SrZnBiF (space group P4/nmm)
functional: DFT (r2SCAN)
lattice constant a: 4.369 Å
lattice constant c: 9.545 Å
density: 6.946 g/cm³
mean distance to the nearest neighbour: 2.666 Å
shortest distance from Sr to its first shell of neighbours: 2.530 Å
longest distance from Sr to its first shell of neighbours: 2.530 Å

HgMgSe$_{2}$ (space group Cmc2$_{1}$)
functional: DFT (r2SCAN)
hole mass (harmonic mean over directions): 0.600 m_e

TiSiC$_{2}$ (space group R3m)
functional: PET-OMat-S (machine-learned potential)
energy of formation: -0.07 eV per atom

V$_{2}$Mn$_{3}$CoSn$_{2}$ (space group R3m)
functional: hybrid DFT (HSE06)
remark: doubtful
calculated band gap: 0.82 eV

AgAl$_{2}$S$_{3}$I (space group Cm)
functional: vdW-DF-C09
remark: doubtful: it includes the strain energy of another functional's geometry
energy of formation: -0.95 eV per atom

Ta$_{2}$W$_{7}$ (space group P$\bar{3}$m1)
functional: PET-OMat-S (machine-learned potential)
volume: 16.5 Å³ per atom

HgMoO$_{4}$ (mercury(II) molybdate) (space group P2/c)
functional: DFT (r2SCAN)
onset of strong absorption (10 per μm): 2.788 eV
refractive index at 589 nm: 2.931
extinction coefficient at 589 nm: 0.020
refractive index at 193 nm: 1.664
extinction coefficient at 193 nm: 1.130

NaMg2AlSeS3 (space group Cm), -2% biaxial strain in the (010) plane
functional: GLLB-SC
remark: doubtful
hole mass (harmonic mean over directions): 1.929 m_e